LAK on r²SCAN geometries gives an H that isn't a hydroxyl's at an O vacancy holding one H (charge 0; with one electron trapped on metals) in amorphous InGaZnO4 (cooled at 3 K/ps) (remark: not checked against measurements; a learned potential made the glass; such forms are almost never the stable ones; most sites may ionize in a larger cell) a ¹H hyperfine Fermi contact term (6-site average) of 103 MHz, a lowest of 6 site values of the isotropic ¹H hyperfine parameter of 6 MHz, a ¹H Fermi contact hyperfine coupling (highest of 6 sites) of 187 MHz and a ¹H isotropic hyperfine coupling (A_iso) scatter (1σ, N = 6 sites) of 62 MHz.